Simulation summary

Q: What does RPBE give for Au at the Σ19 (116)[1-10] symmetric tilt grain boundary in bcc Mo (area per solute atom of 0.61 nm²) (remark: the same calculation in r2SCAN missed its lab check)?
A: The segregation energy from a substitutional site in bulk Mo (negative if bound) (most stable site) is -1.30 eV.

Task: estimate the PBEsol result for silver segregated at the Mo(110)∥Ti(0001) coincidence interface (areal solute density 1/1.05 nm⁻², commensurate 15:14 surface cells, θ = 0.4°, ε(Ti) = 1.4%, -0.6%) (remark: not checked against measurements; an idealized interface, with no sites tried inside the Ti; the partner has distorted; a lower, rearranged form isn't counted).
Answer: segregation energy from a substitutional site in bulk Mo (negative if bound) (most stable site) -0.70 eV

Q: What does PBEsol give for scandium segregated at the Mo(110)∥Ru(0001) coincidence interface (areal solute density 1/1.05 nm⁻², commensurate 15:16 surface cells, θ = 24.7°, ε(Ru) = 3%, 0.9%) (remark: not checked against measurements; an idealized interface, with no sites tried inside the Ru)?
A: The segregation energy from a substitutional site in bulk Mo (negative if bound) (most stable site) is -0.32 eV.

Task: estimate the r²SCAN result for Y-segregated Mo(110)/TiN(001) coincidence interface (solute on an Mo site 3.2 Å from the interface, one per 0.84 nm², 12:10 cell match, 26.2° rotation, TiN strain -1.9% and -4.1%) (remark: not checked against measurements; an idealized interface, with no sites tried inside the TiN).
Answer: segregation energy from a substitutional site in bulk Mo (negative if bound) -1.47 eV

Task: estimate the r²SCAN result for V at the Mo(110)/α-quartz SiO2(0001) coincidence interface with O-terminated SiO2 (on the highest-compression Mo site, 1 solute per 1.19 nm², 17:6 surface-cell ratio, 4.7° in-plane rotation, SiO2 under -0.9% and -4.3% strain) (remark: not checked against measurements; an idealized interface, with no sites tried inside the SiO2; the partner has distorted).
Answer: segregation energy from a substitutional site in bulk Mo (negative if bound) -0.20 eV